Calculated properties

A surface Ga atom (bonded to 3 N, and to Cl of the adsorbate; level with the adsorbate-free surface's top heavy atom) beside reacted MoO2Cl2 (split into ClMoO2 (on Ga and N) and Cl (on Ga)) on bare GaN(10-10) (coverage 1.01 per nm²) was studied in r2SCAN+rVV10 (remark: other products may be lower), where its smallest bonded Ga–N distance equals 1.90 Å, its maximum Ga–N bond length equals 1.99 Å and its Ga–Cl bond length to the adsorbate equals 2.21 Å.